First-principles data

| Crystal | Space group | System | Theory | Remark | Result |
|---|---|---|---|---|---|
| SiC | P63mc | Tl on Si's site at the triple Shockley stacking fault (5,3) on (0001), 4H polytype, Zhdanov numbers counted towards the Si face, charge -1 | HSE06 on r2SCAN geometries (VASP) | not checked against measurements; uncertain by about 0.01 eV from the potential step across the fault | segregation energy (on the site nearest the fault plane, negative if bound, from the bulk's hexagonal site, from the side of the polar fault on which the guest's energy is lower) 0.131 eV; segregation energy (on the lowest site near the fault, negative if bound, from the bulk's hexagonal site, from the side of the polar fault on which the guest's energy is lower) 0.052 eV |
| InP | F4̄3m | substitutional Sb on the P site at the (111) intrinsic stacking fault, charge 0 | r2SCAN (VASP) | not checked against measurements | ΔE_seg (site adjacent to the fault plane, nearest position, negative = segregation favored) -0.005 eV |
| Ge substituting for one Al atom at a depth of 2.9 Å in Al-terminated NiAl(100) | - | - | r2SCAN+rVV10 on rescaled rev-vdW-DF2 geometries | the same calculation in rev-vdW-DF2 missed its lab check on pure metals | ΔE_seg (this site minus the equivalent site at 5.7 Å depth) 0.09 eV |
| Mo | Im3̄m | Y replacing Mo at the coherent twin interface with (112) twin plane | RPBE on r2SCAN geometries | not checked against measurements | ΔE_seg (site adjacent to the fault plane, nearest position, negative = segregation favored) -0.181 eV; ΔE_seg (most favorable site near the fault, negative = segregation favored) -0.181 eV |
| Ru | P6₃/mmc | In replacing Ru at the coherent twin interface with (101̄1) twin plane | PBEsol on r2SCAN geometries | not checked against measurements | segregation energy at the smaller site in the fault plane (negative = bound) -0.093 eV; ΔE_seg (most favorable site near the fault, negative = segregation favored) -0.246 eV |
| AlP | F-43m | Mn on Al's site at the intrinsic stacking fault on (111), charge -1 | PBEsol on r2SCAN geometries | not checked against measurements | dopant segregation energy at the site closest to the fault plane, taken from the side of the polar fault with the lower dopant energy, negative values meaning segregation is favored 0.036 eV; dopant segregation energy at the most favorable site near the fault, taken from the side of the polar fault with the lower dopant energy, negative values meaning segregation is favored -0.006 eV |
| Nb | Im-3m | Ga on Nb's site at the coherent twin boundary on (112), after sliding sideways from the ideal structure | r2SCAN meta-GGA | not checked against measurements; the reference site may not be converged | ΔE_seg (site adjacent to the fault plane, nearest position, negative = segregation favored) -0.103 eV |
| InAs | F4̄3m | substitutional O on the As sublattice at an anti-phase boundary on (110), after sliding sideways from the ideal structure, charge +1 | HSE06 on r2SCAN geometries | not checked against measurements; an electronic state is unsure; the reference site may not be converged; the charge may not stay on the guest; may be too low, as whole planes slid | ΔE_seg (site adjacent to the fault plane, nearest position, negative = segregation favored) 0.368 eV; ΔE_seg (most favorable site near the fault, negative = segregation favored) -0.273 eV |
| Rh | Fm3̄m | Ca replacing Rh at the peak of the γ-surface path for a 1/6[112̄] displacement on (111) | RPBE on r2SCAN geometries | not checked against measurements | ΔE_seg (site adjacent to the fault plane, nearest position, negative = segregation favored) -0.276 eV |
| ZnO | P6₃mc | Te replacing O at the I_2 fault, (0001) plane,, charge 0 | HSE06 on r2SCAN geometries | not checked against measurements | ΔE_seg (site adjacent to the fault plane, nearest position, negative = segregation favored) -0.193 eV |
| Cu | Fm3̄m | P_Cu at the ESF on the (111) plane | RPBE on r2SCAN geometries | not checked against measurements | ΔE_seg (site adjacent to the fault plane, nearest position, negative = segregation favored) -0.096 eV |
| W in place of one Si atom 0.6 Å below the Co/Si-terminated CoSi(100) surface | - | - | r2SCAN+rVV10 on rescaled rev-vdW-DF2 geometries | the same calculation in rev-vdW-DF2 missed its lab check on pure metals; the slab may have a lower magnetic state | ΔE_seg (this site minus the equivalent site at 4.4 Å depth) -0.48 eV |
| Al | Fm3̄m | substitutional Ru on the Al site at the (111) intrinsic stacking fault | RPBE on rescaled r2SCAN geometries (VASP) | not checked against measurements; the reference site may not be converged | ΔE_seg (site adjacent to the fault plane, nearest position, negative = segregation favored) 0.107 eV; ΔE_seg (most favorable site near the fault, negative = segregation favored) -0.087 eV |
| GaN | P6₃mc | interstitial Li atom at the (112̄0) PSF, with a shift of 1/2[1-101], charge +1 | HSE06 on r2SCAN geometries | not checked against measurements | segregation energy for the most stable site in the planar fault, with negative values meaning binding -0.870 eV |
| W | Im3̄m | Sc replacing W at the coherent twin interface with (112) twin plane | PBEsol on r2SCAN geometries | not checked against measurements | ΔE_seg (site adjacent to the fault plane, nearest position, negative = segregation favored) 0.031 eV |
| Pt | Fm3̄m | substitutional Si on the Pt site at the (111) intrinsic stacking fault | r2SCAN meta-GGA | not checked against measurements; a lower structure may be missing; may be too low, as whole planes slid | ΔE_seg (site adjacent to the fault plane, nearest position, negative = segregation favored) -0.826 eV |